transition state in the aqueous cleavage of the Ge-Si bond of Ge(OH)3-SiH3 (a cluster model of SiGe) by water (helped by H3PO4), 3 further explicit waters, etchant at 1 mol/L, direct path with no adduct; at this point: Ge-O forms, Ge-Si breaks and 3 H transfers by B3LYP-D4/C-PCM => r(Ge–Si_leaving) 3.543 Å, magnitude of the imaginary wavenumber 97 cm^-1, Ge···O distance for the bond being formed 1.782 Å, angle between the forming bond and the leaving-group bond 167 degrees
the fifth transition state in the aqueous oxidation of the Ge-Si bond of Ge(OH)F2-SiH3 (a cluster model of SiGe) by H2O2, 3 further explicit waters, etchant at 1 mol/L, multistep oxidation; at this point: Ge-O forms, O-O breaks and 3 H transfers by B3LYP-D4/C-PCM => r(Ge–Si_leaving) 4.495 Å, magnitude of the imaginary wavenumber 464 cm^-1, Ge···O distance for the bond being formed 2.155 Å, angle between the forming bond and the leaving-group bond 77 degrees
the first transition state in the aqueous cleavage of the Ge-Si bond of GeH2(SiH3)-SiH3 (a cluster model of SiGe) by F⁻, 2 further explicit waters, etchant at 1 mol/L, direct path with no adduct; at this point: Ge-F forms, Ge-O forms and Ge-Si breaks by B3LYP-D4/C-PCM => r(Ge–Si_leaving) 4.007 Å, magnitude of the imaginary wavenumber 73 cm^-1
the intermediate in the aqueous cleavage of the Ge-Si bond of Ge(OH)F2-SiH3 (a cluster model of SiGe) by water, 3 further explicit waters, in pure water, associative path; at this point: adduct by B3LYP-D4/C-PCM => r(Ge–Si_leaving) 2.388 Å